Computed values

1. (010)-oriented AlYGe surface in Cmcm, orthorhombic, 10.3 Å film: PBEsol mean distance to the nearest neighbour 2.807 Å, distance between the film's outermost nuclei 8.614 Å, shortest distance between two atoms 2.753 Å
2. (110)-oriented Pt$_{2}$FeMo surface in P4/mmm, tetragonal, 3.8 Å film: PBEsol mean distance to the nearest neighbour 2.528 Å, distance between the film's outermost nuclei 1.858 Å, shortest distance between two atoms 2.498 Å
3. ZnMgO$_{2}$, (11-20)-oriented film, about 8 Å thick ({110} on the underlying cubic axes), with Sn for the outermost Zn: PBEsol mean distance to the nearest neighbour 1.952 Å, height between the outermost atoms 7.247 Å, distance from a replaced site to the nearest atom of the rest of the film 2.037 Å
4. (11-20)-oriented NbTaAg$_{2}$O$_{6}$ surface in R-3, rhombohedral, 5.5 Å film: PBEsol mean distance to the nearest neighbour 1.925 Å, distance between the film's outermost nuclei 5.002 Å, shortest distance between two atoms 1.816 Å
5. ZrHfSe$_{4}$ in P2$_{1}$/m, monoclinic, isolated sheet, 1 layer: PBE+D3(BJ) mean distance to the nearest neighbour 2.676 Å, height between the outermost atoms 3.196 Å, lattice constant a 3.757 Å, lattice constant b 12.94 Å
6. ZnTa$_{2}$S$_{4}$ in P-3m1, trigonal, isolated sheet, 1 layer: PBE+D3(BJ) mean distance to the nearest neighbour 2.476 Å, height between the outermost atoms 9.259 Å, lattice constant a 3.370 Å
7. (11-20)-oriented Al$_{6}$Cu$_{2}$AgCo surface in P3m1, trigonal, 8.3 Å film: PBEsol mean distance to the nearest neighbour 2.424 Å, distance between the film's outermost nuclei 6.577 Å, shortest distance between two atoms 2.328 Å
8. (10-10)-oriented 2H-aluminum phosphide surface, 6.7 Å film: r²SCAN mean distance to the nearest neighbour 2.294 Å, distance between the film's outermost nuclei 4.820 Å, shortest distance between two atoms 2.251 Å
9. (100)-oriented Mo$_{2}$AsP surface in Pmn2$_{1}$, orthorhombic, 9.8 Å film: PBEsol mean distance to the nearest neighbour 2.421 Å, distance between the film's outermost nuclei 8.415 Å, shortest distance between two atoms 2.310 Å
10. IrSi2 in Fm-3m, (111) surface, 16.4 Å film: r²SCAN mean distance to the nearest neighbour 2.434 Å, distance between the film's outermost nuclei 14.42 Å, shortest distance between two atoms 2.413 Å
11. As$_{4}$P$_{3}$I$_{3}$ in Cm, monoclinic, isolated sheet, 1 layer: PBE+D3(BJ) mean distance to the nearest neighbour 2.456 Å, height between the outermost atoms 5.950 Å, lattice constant a 3.696 Å, lattice constant b 9.825 Å
12. (110)-oriented gallium phosphide surface, 7.8 Å film: PBE mean distance to the nearest neighbour 2.357 Å, distance between the film's outermost nuclei 6.277 Å, shortest distance between two atoms 2.345 Å
13. (11-20)-oriented Hg$_{2}$Cd$_{2}$SeTe$_{3}$ surface in R3m, rhombohedral, 6.9 Å film: r²SCAN mean distance to the nearest neighbour 2.726 Å, distance between the film's outermost nuclei 5.041 Å, shortest distance between two atoms 2.597 Å
14. (010)-oriented NiRuSi$_{2}$ surface in Pmn2$_{1}$, orthorhombic, 10.9 Å film: PBE mean distance to the nearest neighbour 2.336 Å, distance between the film's outermost nuclei 9.814 Å, shortest distance between two atoms 2.285 Å
15. rock-salt TiN in Fm-3m, (001) surface, 8.4 Å film: PBEsol mean distance to the nearest neighbour 2.028 Å, distance between the film's outermost nuclei 6.388 Å, shortest distance between two atoms 1.957 Å
16. Al2O3 in R3m, (11-20) surface, 9.0 Å film: PBEsol mean distance to the nearest neighbour 1.802 Å, distance between the film's outermost nuclei 8.666 Å, shortest distance between two atoms 1.706 Å
17. (100)-oriented α-molybdenum disilicide surface in I4/mmm, tetragonal, 6.4 Å film: PBEsol mean distance to the nearest neighbour 2.527 Å, distance between the film's outermost nuclei 4.638 Å, shortest distance between two atoms 2.512 Å
18. In6Te2Se3S in Cm, sheet, 2 layers: PBE+D3(BJ) mean distance to the nearest neighbour 2.660 Å, height between the outermost atoms 14.23 Å, mean spacing of the layers 8.498 Å
19. (010)-oriented Ti$_{2}$CSi surface in Pmc2$_{1}$, orthorhombic, 4.7 Å film: PBEsol mean distance to the nearest neighbour 2.176 Å, distance between the film's outermost nuclei 3.864 Å, shortest distance between two atoms 2.116 Å
20. VS2 in P-3m1, sheet, 1 layer: PBE+D3(BJ) mean distance to the nearest neighbour 2.338 Å, height between the outermost atoms 2.955 Å, lattice constant a 3.138 Å
21. SnSrP, (100)-oriented film, about 9 Å thick (on the ordered crystal's own axes), with Ga for the outermost Sn: PBEsol mean distance to the nearest neighbour 2.562 Å, height between the outermost atoms 6.296 Å, distance from a replaced site to the nearest atom of the rest of the film 2.231 Å
22. (11-20)-oriented TiZrN$_{2}$ surface in R-3m, rhombohedral, 6.3 Å film: PBE mean distance to the nearest neighbour 2.044 Å, distance between the film's outermost nuclei 4.596 Å, shortest distance between two atoms 1.964 Å
23. (100)-oriented ruthenium diselenide surface in Pnnm, orthorhombic, 9.8 Å film: PBE mean distance to the nearest neighbour 2.412 Å, distance between the film's outermost nuclei 9.324 Å, shortest distance between two atoms 2.353 Å
24. (001)-oriented Cr$_{3}$Se$_{4}$ surface in C2/m, monoclinic, 16.8 Å film: PBEsol mean distance to the nearest neighbour 2.455 Å, distance between the film's outermost nuclei 16.04 Å, shortest distance between two atoms 2.343 Å